Computed values

compound; space group; system; method; remark; result
In6WSSe4; -; sheet; PBE+D3(BJ); -; "average nearest-neighbour interatomic distance 2.618 Å; lattice parameter a 3.634 Å; unit-cell parameter b 11.66 Å; average W-site bond length (3 nearest neighbors) 2.642 Å"
monoclinic Ni2LiAg3H4; C2, #5; fixed Pt2LiAg3H4 cell; DFT-PBEsol; -; "average nearest-neighbour interatomic distance 1.807 Å; average Ni-site bond length (2 nearest neighbors) 1.584 Å"
tetragonal ordered KTa0.5Nb0.5O3; P4/mmm, #123; sheared by +4.5% between the [110] and [001] axes; DFT-PBEsol; -; "average nearest-neighbour interatomic distance 2.148 Å; minimum first-shell coordination distance d_min of Nb 1.992 Å; longest Nb bond length in the first coordination shell 1.993 Å"
GeBiSbSe4; -; ultrathin sheet; DFT-PBEsol; -; "average nearest-neighbour interatomic distance 2.777 Å; distance between the outermost atomic planes 10.39 Å; lattice parameter a 3.984 Å; avg. 1NN shell distance (Se site) 2.888 Å"
monoclinic ordered Ga0.5Al0.5N; Pm, #6; (010)-plane biaxial strain: +2.4%, cell clamped out of plane; DFT-PBEsol; -; "average nearest-neighbour interatomic distance 1.937 Å; minimum first-shell coordination distance d_min of Ga 1.959 Å; longest Ga bond length in the first coordination shell 1.998 Å"
monoclinic Sn2OF2; C2/m, #12; (001)-plane biaxial strain: +1%, cell clamped out of plane; rev-vdW-DF2; -; "average nearest-neighbour interatomic distance 2.135 Å; minimum first-shell coordination distance d_min of O 2.081 Å; longest O bond length in the first coordination shell 2.127 Å"
V3CN2; R32; on the lattice of Nb3CN2; DFT (LDA); -; "average nearest-neighbour interatomic distance 2.212 Å; average V-site bond length (6 nearest neighbors) 2.215 Å"
Sb2OTe2; -; ultrathin sheet, under an in-plane biaxial strain of -1.5%; DFT-PBE; -; "average nearest-neighbour interatomic distance 2.505 Å; distance between the outermost atomic planes 4.266 Å; minimum first-shell coordination distance d_min of Te 2.789 Å; longest Te bond length in the first coordination shell 3.059 Å"
cubic V2HfSi; Fm-3m, #225; under uniaxial strain of +3% in the [001] direction, other dimensions fixed; DFT-PBEsol; doubtful; "average nearest-neighbour interatomic distance 2.680 Å; minimum first-shell coordination distance d_min of V 2.680 Å; longest V bond length in the first coordination shell 2.680 Å"
GaSbSe3; -; ultrathin sheet, under an in-plane biaxial strain of +2%; DFT-PBE; -; "average nearest-neighbour interatomic distance 2.718 Å; distance between the outermost atomic planes 8.133 Å; minimum first-shell coordination distance d_min of Se 2.648 Å; longest Se bond length in the first coordination shell 2.942 Å"
monoclinic Sr2InTaO6; C2/m, #12; (100)-plane biaxial strain: +3%, cell clamped out of plane; DFT-PBE; -; "average nearest-neighbour interatomic distance 2.156 Å; minimum first-shell coordination distance d_min of Sr 2.603 Å; longest Sr bond length in the first coordination shell 2.699 Å"
orthorhombic ordered SnS0.25Se0.5Te0.25; Pmmm, #47; sheared by +6.75% between the [001] and [010] axes; DFT-r2SCAN; -; "average nearest-neighbour interatomic distance 2.937 Å; minimum first-shell coordination distance d_min of S 2.889 Å; longest S bond length in the first coordination shell 3.049 Å"
thortveitite (Sc2Si2O7); -; (001)-plane biaxial strain: +3%, cell clamped out of plane; DFT-PBE; -; "average nearest-neighbour interatomic distance 1.746 Å; minimum first-shell coordination distance d_min of Si 1.640 Å; longest Si bond length in the first coordination shell 1.667 Å"
RhCo2; P-3m1; +2% biaxial strain in the (0001) plane, other dimensions held; DFT-PBEsol; -; "average nearest-neighbour interatomic distance 2.483 Å; minimum first-shell coordination distance d_min of Co 2.437 Å; longest Co bond length in the first coordination shell 2.621 Å"
tetragonal GeGa2Se2Te2; I-4m2, #119; fixed GeSc2Se2Te2 cell; DFT-r2SCAN; -; "average nearest-neighbour interatomic distance 2.705 Å; average Ga-site bond length (6 nearest neighbors) 2.825 Å"
trigonal Ga3P2Sb; P3m1, #156; fixed Ga3As2Sb cell; DFT-PBEsol; -; "average nearest-neighbour interatomic distance 2.453 Å; average P-site bond length (4 nearest neighbors) 2.468 Å"